DFT results

According to GGA-PBEsol, the band of the Si-O stretch of O bonded to Si and Zn (mixed with the Zn-O stretch of O bonded to Si and Zn; one mode per cell) at the reacting site before the step Zn-O-H* + HfCl4 → Zn-O-HfCl3* + HCl (earlier: ZnMe2 binds at O-H and loses Me as CH4, then H2O replaces the grafted group's Me with OH, releasing CH4) on SiO2(101) (α-cristobalite, 4.9 single silanols/nm²) (1.6 nm² cell) has a mean length of the bonds involved in the stretch of 1.596 Å.